DFT results

| crystal | space group | case | method | remark | result |
|---|---|---|---|---|---|
| amorphous In-Zn oxide (In:Zn = 1:3) | - | O atom (neighbours Zn at 2.00 Å (which has 4 O), Zn at 2.02 Å (4 O), Zn at 2.13 Å (4 O), In at 2.16 Å (5 O)), defect-free, quenched sample 1, 1 eV broadening, energy scale calibrated to ZnO's measured peak | LAK with a full core hole on r2SCAN geometries | not checked against measurements; a learned potential made the glass | O K-edge XANES peak height (absolute cross section, peak 1 of 3) 0.94 Mb; maximum cross-section σ_max of O K-edge absorption peak 2 of 3 1.05 Mb; O K-edge XANES peak cross-section (peak 3 of 3) 0.83 Mb |
| HfF4(100) + 1 HfF4 unit | - | reaction Hf* + 4 F* + 3 Hhfac(g) → HfF(hfac)3(g) + 3 HF(g) at the added Hf atom (originally bonded to 6 F), simulation cell with a 1.52 nm² cross-section parallel to the surface | ωB97M-V//r2SCAN+rVV10 | r2SCAN+rVV10 missed its lab check on which materials etch | total reaction energy per atom removed 1.40 eV |
| the gas-phase reaction Mg(Me-amd)2 + H2O → Mg(OH)(Me-amd) + HMe-amd | - | Me-amd: N,N'-dimethylacetamidinato | PBE0-D3(BJ) | not checked against measurements; the saddle lies below the separated products; the reactants first form a complex; the barrier from the reactants' complex may be much higher | Δ‡H (one step, 298 K, from separated reactants) -48.1 kJ mol⁻¹; S(TS) − ΣS(separated reactants) at 298 K and 1 bar, one step -160 J/(mol K) |
| silicon (Si) | - | pair made of substitutional Sb and F in an interstitial position (Sb_Si–F_i), ground-state structure at each charge state q | HSE06 | the pair may not be bound | ΔV_rel (q = +2, E_F = E_V) 25.6 Å^3; relaxation volume in charge state +2 with the Fermi level at the conduction band minimum 19.9 Å^3; biaxial strain coefficient of the defect formation energy ((001) plane, tensile positive), lowest value over all orientations, charge state +2, Fermi energy at the valence-band edge -199 meV/%; upper bound over defect orientations of the formation energy change per unit tensile biaxial strain in the (001) plane, charge +2, Fermi level at VBM -192 meV/%; strain derivative of the defect formation energy for uniaxial stress along [110] (tensile strain positive), charge state +2, E_F at the VBM, minimum over defect orientations -137 meV/%; max. dE_f/dε over orientations (uniaxial stress ∥ [110], tensile ε > 0, q = +2, E_F = E_VBM) -47 meV/% |
| monoclinic hafnia | #14 | pair made of a C-on-O substitution and H in an interstitial position (C_O–H_i), charge +1, at a 3-fold site of O, C1 symmetry, local vibrational mode: the 3rd highest of 3, an asymmetric O-C-Hf stretch | HSE06 at r2SCAN's lattice | its lab check passed, but had no case like this; may lie within the host's longitudinal optical band | harmonic wavenumber ν̃ 885 cm^-1 |
| HZO (HfZrO4) | #7 | Au-on-Hf substitution (Au_Hf), chemically ordered alloy, most stable configuration at every charge state | DD-r2SCAN | not checked against measurements | relaxation volume of the defect with charge 0 1.2 Å^3 |
| free pair of neutral mercury atoms | - | lowest-lying state found, measured from the free-atom dissociation limit | scalar-relativistic PBE0 | not checked against measurements | interaction potential at an internuclear distance of 1.6 Å 33.55 eV; interaction potential at an internuclear distance of 1.8 Å 14.64 eV; interaction potential at an internuclear distance of 2 Å 6.364 eV; interaction potential at an internuclear distance of 2.2 Å 2.746 eV; interaction potential at an internuclear distance of 2.4 Å 1.169 eV; interaction potential at an internuclear distance of 2.6 Å 0.480 eV |
| rutile TiO2 with 2 Al for Ti and 1 O vacancy in 8 formula units | - | lowest arrangement found, (101) film at +2% biaxial strain, space group P1 | DD-PBE0 on r2SCAN+rVV10 geometries | not checked against measurements | calculated E_g 3.79 eV |
| Bi/Cu(111) (single adatom) | - | - | PBEsol | the same calculation in r2SCAN+rVV10 missed its lab check on barriers | activation energy for adatom hopping along the easiest direction 0.033 eV |
| dissociation step *CH2NH → *CH2 + *NH on the (111) facet of Mo | - | - | optB88-vdW//rev-vdW-DF2 | not checked against measurements | ΔE_rxn (species adsorbed separately) -0.42 eV |
| InGaZnO4 in the amorphous state | - | Ga atom (bonded to 4 O at 1.81 to 1.92 Å), pristine structure from quench run 6 | r²SCAN | such values missed their lab check; a learned potential made the glass | ⁷¹Ga quadrupole coupling C_Q (eQV_zz/h) 18.9 MHz; η_Q 0.15 |
| amorphous oxide of In and Ga in the atomic ratio 1:1 | - | In atom (neighbours O at 2.07, 2.19, 2.22 and 2.60 Å; nearest metal Ga at 2.89 Å; 3.34 Å from the defect) with the most spin in its sphere at an O vacancy holding one H (charge 0; as H on metal; the missing O was bonded to 3 In; nearest metals In at 1.9 Å, In at 2.1 Å, Ga at 3.2 Å, In at 3.3 Å and In at 3.5 Å) | r²SCAN | not checked against measurements; a learned potential made the glass; it may ionize in a larger cell; this method's Ga and In couplings were 30 to 70% too small in two measured radicals; the isotropic part lacks core polarization; this form is never the stable one in HSE06 | isotropic hyperfine parameter a for In-115 7643 MHz; principal value of A(¹¹⁵In) with the smallest magnitude 7577 MHz; intermediate-magnitude principal value of the ¹¹⁵In hyperfine tensor 7579 MHz; strongest principal hyperfine coupling to the indium-115 nucleus 7773 MHz |
| amorphous MoO3 with 4.1 OH per nm² (a model of molybdenum's native oxide) | - | reaction O-H* + Ru(tmm)(CO)3 → O-Ru(CO)3(tmm·H)* (Ru(tmm)(CO)3 = tricarbonyl(trimethylenemethane)ruthenium) at a full inhibitor layer of (dimethylamino)trimethylsilane (bound by SiMe3(NMe2) + H* → SiC3H9* + C2H7N; 2.7 per nm²), less one molecule per cell,, 1.46 nm² cell | HSE06-D3(BJ)//r2SCAN+rVV10 | not checked against measurements; one patch of a glass that a learned potential made | reaction energy with the products still adsorbed, referenced to the separated reactants -0.80 eV |
| the gas-phase ligand exchange SiHCl3 + SiH2Cl2 → SiCl4 + SiH3Cl | - | - | ωB97M-V//ωB97X-D3(BJ) | not checked against measurements | enthalpy of reaction at 298 K 6.4 kJ mol⁻¹; reaction Gibbs energy Δ_rG at 100 °C and 1 bar 13.5 kJ mol⁻¹; reaction Gibbs energy Δ_rG at 200 °C and 1 bar 15.4 kJ mol⁻¹; reaction Gibbs energy Δ_rG at 300 °C and 1 bar 17.3 kJ mol⁻¹; reaction Gibbs energy Δ_rG at 400 °C and 1 bar 19.2 kJ mol⁻¹ |
| wurtzite AlN doped with O (6.25% of anion sites), charge-compensated by cation vacancies (2.08% of cation sites) | - | (0001) thin film biaxially strained by -1%, Al47N45O3 simulation cell | r2SCAN+rVV10 | - | Q_Bader(Al), mean 2.51 e; Q_Bader(N), mean -2.50 e; Q_Bader(O), mean -1.75 e |
| W_4 on single-layer WSe2 | - | lowest-energy structure found, unreacted with the surface | r2SCAN+rVV10 | this method missed its lab check; rests on an intact structure that is metastable against reacting with the surface | E_b/n relative to isolated adatoms (positive = attractive) 2.98 eV; detachment energy of one atom to an isolated adatom 4.85 eV; E_frag (2 + 2 atoms, fragments adsorbed) 5.87 eV |
| surface reaction CHCC_ads → CCC_ads + H_ads on single-crystal Ni(111) | - | - | harmonic transition-state theory on optB88-vdW//rev-vdW-DF2 | the same calculation in rev-vdW-DF2 missed its lab check on barriers | log10 k_fwd (s⁻¹) at 200 °C 1.6; log10 k_fwd (s⁻¹) at 300 °C 3.7; log10 k_fwd (s⁻¹) at 400 °C 5.2; log₁₀(k_−1/s⁻¹), reverse step, per site with θ = 1 for each reacting adsorbate, T = 300 °C 6.6 |
| a-InGaZnO (In:Ga:Zn = 2:2:1) | - | O atom (of a hydroxyl; neighbours Zn at 1.91 Å (which has 4 O), Ga at 1.98 Å (5 O), Zn at 2.46 Å (5 O); H at 0.995 Å; 1.0 Å from the defect) at interstitial H (charge -1; as a hydroxyl; nearest metals Zn at 2.3 Å, Zn at 2.4 Å, Ga at 2.7 Å, Zn at 2.7 Å and Ga at 2.7 Å) | LAK ΔSCF on r2SCAN geometries | a learned potential made the glass; the structure isn't a minimum in HSE06; metals trap two of the electrons, and in HSE06 such forms are almost never as stable as charge +1; without the cell's charged background, about 0.2 eV higher per unit of positive charge | O 1s core-level binding energy shift relative to the O average in the defect-free film 0.62 eV |
| tungsten disilicide (WSi2) | #139 | free-standing 0.91 nm thick (110) film, conduction along [1-10] at 300 K, 4 atomic planes thick | r²SCAN | not checked against measurements | width-normalised ballistic conductance for a chemical potential shift of -0.2 eV 7.47 G₀/nm; width-normalised ballistic conductance for a chemical potential shift of -0.1 eV 7.24 G₀/nm; width-normalised ballistic conductance for a chemical potential shift of +0.1 eV 5.80 G₀/nm; width-normalised ballistic conductance for a chemical potential shift of +0.2 eV 4.51 G₀/nm |
| gas-phase reaction SbH2(NHMe) → SbH3 + HN=CH2 | - | - | transition-state theory on ωB97M-V//PBE0-D3(BJ) | not checked against measurements | common logarithm of the unimolecular rate coefficient in the high-pressure limit (s⁻¹), 200 °C -20.9; common logarithm of the unimolecular rate coefficient in the high-pressure limit (s⁻¹), 300 °C -14.9; common logarithm of the unimolecular rate coefficient in the high-pressure limit (s⁻¹), 400 °C -10.7 |
| Si dangling bond with back-bonds to two Si and one O near the interface between SiO2 and Si0.75Ge0.25(001) pseudomorphic to Si | - | 0.7 Å into the Si0.75Ge0.25 from interface 2, total charge 0, reaction: Si• + H2O → Si-OH + H | RPBE | one path at one site in one model; the released atom ends up bonded, not free; not checked against measurements | barrier for the forward reaction 0.06 eV; reverse reaction barrier 1.05 eV; energy of the final state relative to the initial state -0.99 eV |
| silicon dangling bond back-bonded to one oxygen and two germanium atoms near the interface of HfO2/SiO2 on Si0.75Ge0.25(001) biaxially strained to match silicon | - | 0.4 Å into the Si0.75Ge0.25 from interface 4, the lower (001) face of Si0.75Ge0.25 against SiO2, total charge 0, reaction: Si• + HCl → Si-Cl + H | LC-ωPBE | one path at one site in one model; the released atom ends up bonded, not free; not checked against measurements | initial-state energy on the reaction path, measured from the bare neutral dangling bond and isolated HCl -0.28 eV; E_TS relative to neutral DB + HCl(g) 0.87 eV; total-energy change from separated reactants to separated products 0.07 eV |
| alpha-quartz germania | #152 | Si in an interstitial position (Si_i), each chemical potential set to the energy per atom of the pure element | rev-vdW-DF2 with HSE06 band edges | a lower state may be missing; the guest may have taken a host atom's site; not checked against measurements | formation energy for E_F in the middle of the band gap -2.25 eV; thermodynamically stable charge state at E_F = E_VBM + E_g/2 2 e |
| strontium–technetium neutral-atom pair in isolation | - | b = 0 trajectory on the lowest electronic state found, as a function of relative translational energy | scalar-relativistic LDA | not checked against measurements | distance of closest approach r_0 at E = 1 eV 1.827 Å; distance of closest approach r_0 at E = 3 eV 1.736 Å; distance of closest approach r_0 at E = 10 eV 1.577 Å; distance of closest approach r_0 at E = 30 eV 1.383 Å; distance of closest approach r_0 at E = 100 eV 1.133 Å; distance of closest approach r_0 at E = 300 eV 0.903 Å |
| third transition state in the aqueous cleavage of the Si-Ge bond of SiH2(GeH3)-GeH3 (a cluster model of SiGe) by OH⁻ with N(CH3)4⁺ | - | 3 further explicit waters, etchant at 1 mol/L, its parts already together, associative path; at this point: H transfer | B3LYP-D4/C-PCM | - | Si-Ge bond distance (bond to the leaving group) 4.148 Å; imag. freq. (abs. value) 1348 cm^-1 |
| adsorbed W monomer on Cl-modified Ru(0001) (¼ ML Cl) | - | - | r2SCAN+rVV10 | this method missed its lab check on metal adatoms; the slab's magnetism may be an artefact; the added element's arrangement is assumed; one such structure, met by chance | adsorption energy from the free atom, once it has entered or rearranged the surface -7.182 eV |
| amorphous oxide of In and Zn in the atomic ratio 2:1 | - | Zn atom (bonded to 4 O; 3.66 Å from the defect) at an O vacancy (charge +2; the missing O was bonded to 3 In; nearest metals In at 2.1 Å, In at 2.6 Å, In at 3.4 Å, In at 3.5 Å and In at 3.5 Å) | LAK on r2SCAN geometries | such values missed their lab check; a learned potential made the glass | nuclear quadrupole coupling constant C_Q of ⁶⁷Zn -20.8 MHz |
| the reaction Ru(acac)* + H* → Ru* + Hacac* on Ru/Si-terminated CsCl-type RuSi(110) | - | Hacac: acetylacetone (enol), acac: acetylacetonate | rev-vdW-DF2 | this method puts whole depositions too far uphill | ΔE_rxn (species adsorbed separately) 0.83 eV |
| gaseous Ni(PF3) | - | name: (trifluorophosphine)nickel | CCSD(T)//ωB97X-D3(BJ) | not checked against measurements | vertical electron affinity (VEA) 0.75 eV |
| dissociation step *CHNH2 → *NH2 + *CH on the (111) facet of Rh | - | - | harmonic transition-state theory on RPBE//rev-vdW-DF2 | - | log10 k_fwd (s⁻¹) at 200 °C 3.6; log10 k_fwd (s⁻¹) at 300 °C 5.4; log10 k_fwd (s⁻¹) at 400 °C 6.7; log₁₀(k_−1/s⁻¹), reverse step, per site with θ = 1 for each reacting adsorbate, T = 300 °C 1.3 |
| cubic indium(III) oxide | - | pair made of a N-on-O substitution and a Si-on-In substitution (N_O–Si_In), charge 0, C1 symmetry, local vibrational mode: the 3rd highest of 7 found about its light atoms | HSE06 at r2SCAN's lattice | its lab check passed, but had no case like this; the structure may be metastable in r2SCAN | harmonic wavenumber ν̃ 720 cm^-1 |
| amorphous SiO2 structure of typical density obtained via bond-switching moves | - | one triplet O2 molecule, at the limiting constriction of one model cell, a ring with 9 Si and 9 O, centered 1.98 Å from the closest atom of the gas-free glass, tightest contact O–O at 2.49 Å | r2SCAN+rVV10 | this method missed its lab check on average over such films; the glass is a bond-switching model; the search can miss sites where the gas takes an electron or reacts | permeation activation energy E_P (maximum along the most favorable pathway through the glass, measured from the free gas) 0.69 eV; E_TS − E_min for diffusion (TS: highest point of the easiest path through the glass, min: lowest-energy site) 1.01 eV; ZPE correction to the permeation barrier 0.05 eV |